Q: What does r2SCAN meta-GGA give for HfTaCSi (R3m)?
A: The density ρ is 11.29 g/cm3, the mean nearest-neighbor separation is 2.342 Å, the unit cell dimension a is 3.207 Å, the lattice parameter c is 19.80 Å and the mean Hf-site bond distance (CN = 3) is 2.247 Å.

Task: estimate the DFT (PBEsol) result for AlSbO<sub>4</sub> (P3<sub>2</sub>21, #154).
Answer: effective mass of electrons 0.47 m_0